Computed values

Formula & Case & Method & Remark & C_Q (e²qQ/h) of ⁷¹Ga [MHz] \\
\hline
amorphous InGaZnO₄ & Ga atom (bonded to 4 O; 3.25 Å from the defect) at interstitial H (charge -1; as a hydroxyl; nearest metals Ga at 2.6 Å, Zn at 2.6 Å, Zn at 2.7 Å, In at 3.0 Å and Ga at 3.2 Å) & HSE06 on r²SCAN geometries & such values missed their lab check; a learned potential made the glass; it may ionize in a larger cell; metals trap two of the electrons, and in HSE06 such forms are almost never as stable as charge +1; includes a lasting rearrangement of the glass & -27.8 \\